1. TaW₃ (Immm, orthorhombic): SevenNet-0 (machine-learned potential) (remark: without LO-TO splitting) highest optical phonon frequency at Γ 163 cm⁻¹